DFT results

| Formula | Symmetry | Case | Theory | Calculated Eg (direct) [eV] |
|---|---|---|---|---|
| orthorhombic SSeSi | Ima2, #46 | - | rVV10 | 2.111 |
| ScB4N5 | I-4 | - | DD-RSH-CAM | 5.807 |
| Bi3SbSeTe5 | R3m | +2% biaxial strain in the (0001) plane | r2SCAN+D3(BJ) | 0.455 |
| orthorhombic Al2In3P3Sb2 | Imm2, #44 | +1% uniaxial strain along [100] | HSE06 | 1.109 |